Formula, Space group, System, Functional, Work function [eV]
Mg3PtAu2, P4/mmm, "(1 0 1) slab, 6.0 Å thick", DFT-HSE06, 3.87
ordered Mg1.5Zn1.5Ga, Cmcm, "(0 1 0) slab, 10.2 Å thick", DFT-r2SCAN, 3.74
Nb5Pd4As4, I4/m, "(110) surface, 7.4 Å film", DFT-r2SCAN, 4.12
NbRh8, I4/mmm, "(1 0 0) slab, 8.1 Å thick", r2SCAN+SOC, 4.38